Formula	Symmetry	System	Theory	Remark	FWHM at 300 K of the luminescence from electron capture by a centre of charge 0 [eV]
ordered Sc<sub>0.125</sub>Ga<sub>0.875</sub>N	Cm	Mg<sub>Sc</sub>	DD-RSH-CAM	further charges may be stable	0.53